[r2SCAN ΔSCF on r2SCAN+rVV10 geometries] Mo(110) (clean surface), surface Mo atom (bonded to 10 Mo, and to F of the adsorbate; level with the adsorbate-free surface's top heavy atom; one of 7 alike) beside the adsorbed product of the step WF4* → WF3* + F* (earlier: WF6 dissociates at its bond to F, then the fragment gives F to the face), surface coverage 0.89 nm⁻² (remark: its lab check passed, but had no case like this; the product may have lower forms): Mo 3d5/2 binding energy (referenced to the Fermi level, calibrated to one measured line) = 227.81 eV, Mo 3d5/2 relative binding energy (substrate line set to zero) = -0.08 eV, initial-state component of the Mo 3d5/2 binding energy shift with respect to the substrate line = 0.08 eV, final-state contribution to the Mo 3d5/2 core-level shift relative to the substrate peak = -0.16 eV